PBEsol on r²SCAN+rVV10 geometries gives a free-standing (001) film of 6 cation layers cut from brookite (Pbca) TiO2 (indexed on a 9.2 × 5.4 × 5.1 Å cell, with 2 HF taken up on each face per 50 Å² cell) (remark: not checked against measurements; sensitive to the arrangement of H) a magnitude of the difference between its faces' vacuum levels of 0.00 eV.
HSE06 on r²SCAN+rVV10 geometries gives a freestanding Hf₀.₅Zr₀.₅O₂ membrane with (110) faces and 6 cation layers, derived from the tetragonal P42/nmc polymorph (orientation given in the axes of a 3.6 × 3.6 × 5.2 Å cell, Hf planes alternating with Zr planes, 2 NH₃ per surface, in-plane cell area 26 Å²) (remark: not checked against measurements; it may have no barrier to the lower form; sensitive to the arrangement of H; only metastable) a magnitude of the difference between its faces' vacuum levels of 0.00 eV and a change in ionisation energy from the bare film (from the bulk band edge, mean of both faces) of -2.66 eV.
r²SCAN+rVV10 gives an unsupported 8-cation-layer ZrO₂ (110) slab cleaved from the monoclinic P21/c phase (with 3 adsorbed H₂O per face in a 39 Å² surface unit cell) (remark: not checked against measurements; sensitive to the arrangement of H) a magnitude of the difference between its faces' vacuum levels of 0.01 eV and a change in ionisation energy from the bare film (from the bulk band edge, mean of both faces) of 0.15 eV.
LDA on r²SCAN+rVV10 geometries predicts that a free-standing (001) slab of nonpolar orthorhombic (Pbcn) HfO₂ with 6 cation layers (Miller indices referred to a 4.9 × 5.7 × 5.2 Å cell, 2 H₂O adsorbed per 28 Å² surface cell on each side) (remark: not checked against measurements; sensitive to the arrangement of H) has a magnitude of the difference between its faces' vacuum levels of 0.00 eV.
PBEsol on r²SCAN+rVV10 geometries gives a free-standing rock-salt (Fm-3m) MgO(110) slab with 10 cation layers (double-sided adsorption, 3 H₂O per side per (2×2) cell of 50 Å²) (remark: not checked against measurements; sensitive to the arrangement of H) a magnitude of the difference between its faces' vacuum levels of 0.14 eV.
PBEsol on r²SCAN+rVV10 geometries predicts that an unsupported ultrathin film of alpha-phase Al₂O₃ (corundum, R3̄c) consisting of 8 cation layers parallel to (011̄2) (Miller indices referred to a 4.8 × 4.8 × 13.0 Å cell, 2 H₂O adsorbed per 24 Å² surface cell on each side) (remark: not checked against measurements; sensitive to the arrangement of H) has a magnitude of the difference between its faces' vacuum levels of 0.01 eV.
r²SCAN on r²SCAN+rVV10 geometries gives a free-standing SnO₂(100) thin film (rutile, P42/mnm, 6 cation layers) (double-sided adsorption, 1 NH₃ per side per (2×1) cell of 30 Å²) (remark: not checked against measurements; sensitive to the arrangement of H) a magnitude of the difference between its faces' vacuum levels of 0.00 eV.
PBEsol on r²SCAN+rVV10 geometries predicts that a freestanding (101̄0)-oriented film of wurtzite GaN (P63mc, 6 cation layers thick) (double-sided adsorption, 3 H₂O per side per (2×1) cell of 33 Å²) (remark: not checked against measurements; some molecules are loosely bound and turn easily; sensitive to the arrangement of H) has a magnitude of the difference between its faces' vacuum levels of 0.00 eV.